Q: What does vdW-DF-C09 give for Hf4Al2CN [P-3m1, trigonal] (remark: doubtful: it includes the strain energy of another functional's geometry)?
A: The E_f is -1.0 eV/atom.

Task: estimate the WC result for yttrium osmium antimonide (YOs4Sb12) [Im-3, cubic] (remark: doubtful: it includes the strain energy of another functional's geometry).
Answer: E_f -0.1 eV/atom

Q: What does PET-OMat-S (machine-learned potential) give for Au4Ag5Sn3 intermetallic [P3m1, trigonal]?
A: The E_f is -0.1 eV/atom.

Task: estimate the PET-OMat-S (machine-learned potential) result for tungsten chromium boride (WCrB8) [C2/m, monoclinic].
Answer: E_f -0.2 eV/atom

Q: What does DFT-LDA give for Al2B2N3As [P-6m2, hexagonal]?
A: The E_f is -0.3 eV/atom.

Task: estimate the rVV10 result for Ge2Al2O5 [P-3m1, trigonal].
Answer: E_f -1.9 eV/atom

Task: estimate the DFT-LDA result for LaScAlBiO6 [Pm, monoclinic] (remark: doubtful: it includes the strain energy of another functional's geometry).
Answer: E_f -2.9 eV/atom

Q: What does r2SCAN meta-GGA give for ZrSnTe4 [P-3m1] (remark: doubtful: it includes the strain energy of another functional's geometry)?
A: The E_f is -0.6 eV/atom.

Task: estimate the WC result for manganese cobalt silicide (Mn3CoSi4) [R3, rhombohedral] (remark: doubtful: it includes the strain energy of another functional's geometry).
Answer: E_f -0.5 eV/atom

Task: estimate the r2SCAN meta-GGA result for cadmium zinc sulfide (Cd6ZnS7) [I-4m2, tetragonal] (remark: doubtful: it includes the strain energy of another functional's geometry).
Answer: E_f -0.8 eV/atom

Q: What does r2SCAN+rVV10 give for NbOs2Al intermetallic [Fm-3m, cubic]?
A: The E_f is -0.5 eV/atom.

Task: estimate the PBE+D3(BJ) result for In5PAs2Sb2 [Cm, monoclinic] (remark: doubtful: it includes the strain energy of another functional's geometry).
Answer: E_f -0.1 eV/atom